formula & space group & method & directional harmonic mean hole mass ⟨1/m_h*⟩⁻¹ [m_0] \\
\hline
CaZn3Te4 & P-4m2, #115 & MS-B86bl & 0.681 \\